Simulation summary

r2SCAN+rVV10 predicts that CePbLi<sub>2</sub>Br<sub>8</sub> (space group P-1, No. 2) has a ΔE<sub>f</sub> of -1.5 eV per atom.

r²SCAN gives Pd<sub>3</sub>MoZr<sub>4</sub> (space group P4/mmm, No. 123) a ΔE<sub>f</sub> of -0.5 eV per atom.

r²SCAN gives ZnPtRh (space group Pm, No. 6) a ΔE<sub>f</sub> of -0.4 eV per atom.

r2SCAN+rVV10 gives AuCeBr<sub>6</sub> (space group C2/m, No. 12) a ΔE<sub>f</sub> of -1.1 eV per atom.

r²SCAN predicts that Ag<sub>2</sub>PtLa<sub>8</sub> (space group C2/m, No. 12) has a ΔE<sub>f</sub> of -0.3 eV per atom.

r²SCAN predicts that TcLi<sub>2</sub>Na<sub>3</sub>O<sub>6</sub> (space group C2/m, No. 12) has a ΔE<sub>f</sub> of -1.8 eV per atom.

r2SCAN+rVV10 predicts that C<sub>5</sub>H<sub>6</sub>N<sub>2</sub>O<sub>2</sub>S (space group P-1, No. 2) has a ΔE<sub>f</sub> of -0.2 eV per atom.

r²SCAN predicts that AlZn<sub>2</sub>LaGe (space group P4/nmm, No. 129) has a ΔE<sub>f</sub> of -0.6 eV per atom.

r2SCAN+rVV10 predicts that AlAgBrCl<sub>3</sub> (space group P1, No. 1) has a ΔE<sub>f</sub> of -1.3 eV per atom.

r2SCAN+U+rVV10 predicts that VLiCsCl<sub>6</sub> (space group P312, No. 149) has a ΔE<sub>f</sub> of -1.7 eV per atom.

r²SCAN predicts that ZrNaKF<sub>6</sub> (space group P-31c, No. 163) has a ΔE<sub>f</sub> of -3.6 eV per atom.

r²SCAN gives ZnIrCoTa (space group F-43m, No. 216) a ΔE<sub>f</sub> of -0.4 eV per atom.

r²SCAN predicts that Zn<sub>2</sub>CaSrGe<sub>2</sub> (space group P-3m1, No. 164) has a ΔE<sub>f</sub> of -0.6 eV per atom.

r2SCAN+U+rVV10 predicts that CrHgNaCl<sub>6</sub> (space group P-31c, No. 163) has a ΔE<sub>f</sub> of -1.3 eV per atom.

r²SCAN gives In<sub>2</sub>ZnCa<sub>2</sub> (space group C2/m, No. 12) a ΔE<sub>f</sub> of -0.5 eV per atom.

r2SCAN+rVV10 gives Rb3Tm3ThTe8 (space group R-3m) a ΔE<sub>f</sub> of -1.6 eV per atom.

r²SCAN predicts that Ti<sub>2</sub>Ca<sub>2</sub>O<sub>5</sub>Se<sub>2</sub> (space group C2/m, No. 12) has a ΔE<sub>f</sub> of -2.8 eV per atom.

r2SCAN+rVV10 gives ZnSr<sub>2</sub>P<sub>2</sub> (space group Ibam, No. 72) a ΔE<sub>f</sub> of -1.1 eV per atom.

r²SCAN predicts that Ni<sub>2</sub>Co<sub>5</sub> (space group C2/m, No. 12) has a ΔE<sub>f</sub> of 0.0 eV per atom.

r2SCAN+rVV10 gives C12H8CoCuN8O4 (space group C2/c) a ΔE<sub>f</sub> of -0.1 eV per atom.

r²SCAN predicts that RbTbSe<sub>2</sub>O<sub>8</sub> (space group P-3, No. 147) has a ΔE<sub>f</sub> of -1.7 eV per atom.

r2SCAN+U predicts that NiTl<sub>2</sub>F<sub>4</sub> (space group I4/mmm, No. 139) has a ΔE<sub>f</sub> of -2.1 eV per atom.

r²SCAN predicts that GaIrNi<sub>2</sub> (space group P4/mmm, No. 123) has a ΔE<sub>f</sub> of -0.2 eV per atom.

r2SCAN+U predicts that MgFe<sub>4</sub>P<sub>4</sub>O<sub>16</sub> (space group P-1, No. 2) has a ΔE<sub>f</sub> of -2.2 eV per atom.

r2SCAN+rVV10 predicts that InY<sub>4</sub>Te<sub>2</sub>Se (space group P2/m, No. 10) has a ΔE<sub>f</sub> of -1.5 eV per atom.

r²SCAN gives Ir<sub>4</sub>RhLa<sub>2</sub>Ge<sub>3</sub> (space group P-4m2, No. 115) a ΔE<sub>f</sub> of -0.8 eV per atom.

r²SCAN gives Ga<sub>3</sub>Zn<sub>4</sub>Ca<sub>2</sub>Ge (space group P-4m2, No. 115) a ΔE<sub>f</sub> of -0.4 eV per atom.

r2SCAN+rVV10 gives ErSCl (space group Pmmn, No. 59) a ΔE<sub>f</sub> of -2.5 eV per atom.

r²SCAN gives Ga<sub>2</sub>Ag<sub>3</sub>Ba (space group Cmcm, No. 63) a ΔE<sub>f</sub> of -0.3 eV per atom.

r²SCAN gives ReScRa<sub>2</sub>O<sub>6</sub> (space group Fm-3m, No. 225) a ΔE<sub>f</sub> of -2.8 eV per atom.

r²SCAN predicts that GaSrRbF<sub>6</sub> (space group P312, No. 149) has a ΔE<sub>f</sub> of -3.4 eV per atom.

r2SCAN+rVV10 gives CuP<sub>4</sub>Se<sub>3</sub>I (space group Cmce, No. 64) a ΔE<sub>f</sub> of -0.1 eV per atom.